DFT results

Sr4ZnCdBi4 (Cm) by PBE0 => theoretical smallest direct gap 0.930 eV
Ba₄Ca₃ScSb₄ (I4̄2m, no. 121) by vdW-DF3-opt1 (remark: doubtful: the average over energy may be far from the value at the Fermi level itself, and can even change the other way) => density of states within about 0.4 eV of the Fermi level 1.251 states/eV per atom
WIr₂Si₂ (P3̄m1, no. 164) by DFT-PBEsol => resistivity times mean free path, ρλ (in the basal plane) 8.845 10⁻¹⁶ Ω m², resistivity times mean free path, ρλ (along c) 9.303 10⁻¹⁶ Ω m², Poisson's ratio (Hill average) 0.375, longitudinal speed of sound in a polycrystal 4.833 km/s, transverse speed of sound in a polycrystal 2.161 km/s, elastic Debye temperature 296.5 K
TiPd₂ (Immm, no. 71) by DFT (LDA) (remark: doubtful: it relaxed to a cell whose proportions differ from the given one's by over 8%) => density of states within about 0.2 eV of the Fermi level 0.707 states/eV per atom, mean Fermi velocity 3.434 10⁵ m/s
Au2Ga2SSe3 (C2) by HSEsol => theoretical band gap 1.16 eV
Pd₂Al₃Sn (Pn3̄m, no. 224) by PET-OMAD-S (machine-learned potential) => bulk modulus 105 GPa
MgS2 (R-3m) by DFT-PBEsol (remark: doubtful: it relaxed to a cell whose proportions differ from the given one's by over 8%) => highest zone-centre vibration of the computed cell 508.9 cm⁻¹
Mo₃Co₃Al₂ (R32, no. 155), at a pressure of 12 GPa by DFT-PBEsol (remark: without LO-TO splitting) => highest zone-center phonon 371 cm⁻¹
Sr₂K₂NiO₂Se₂ (I4/mmm, no. 139) by HISS => largest spin moment on one atom 1.776 μB
LiCa₂PSe (P4/mmm, no. 123) by PET-OMat-S (machine-learned potential) => lowest optical phonon at the zone centre (negative if imaginary) -83.17 cm⁻¹
Sc3BiSeTe5 (Cm), -1% biaxial strain in the (100) plane by hybrid DFT (HSE06) => theoretical band gap 1.25 eV
half-Heusler NbIrGe (F4̄3m, no. 216) by GW (G₀W₀@PBEsol) => theoretical smallest direct gap 1.749 eV
RbNaMgO₂ (C2/c, no. 15) by HSE06+BSE => refractive index at 589 nm with excitons 1.873
ordered InSbTe₀.₅S₁.₅Se (Pm, no. 6) by SCAN+rVV10 => hole mass (harmonic mean over directions) 0.489 m_e
FeCd₂Ag (P4/mmm, no. 123), (001)-plane biaxial strain: +1% by r2SCAN-L => magnetic moment 0.65 μB per atom
Ba₂As (Fm3̄m, no. 225) by DFT-PBEsol => formation energy -0.92 eV per atom